Calculated properties

Formula	Method	Remark	Segregation energy of the defect from the IrAl lattice interior (negative = trapped at the boundary) [eV]
migration of the complex of substitutional Mo and a vacancy on Al sites along the Σ3 (111) symmetric tilt grain boundary about [1-10] in CsCl-structured IrAl	r2SCAN meta-GGA	not checked against measurements; not relaxed in its magnetic state	-0.78